Q: What does r2SCAN molecular dynamics give for the recoil ejection of HfF(OH) from the surface of amorphous HfO2 with 6.7 OH per nm², then modified (added HF: 1.7 per nm²) (kick along the outward normal to the group HfF(OH) as a whole, which has 4 Hf-O bonds to the surface and whose Hf lies 2.06 Å below the highest atom, 1.19 nm² cell at 0 K) (remark: not checked against measurements; may be off, as the trajectory didn't conserve energy well; a learned potential made the glass)?
A: The outward kinetic energy left to the HfF(OH)3 once it has escaped (estimated after a recoil of 10.69 eV) is 0.04 eV.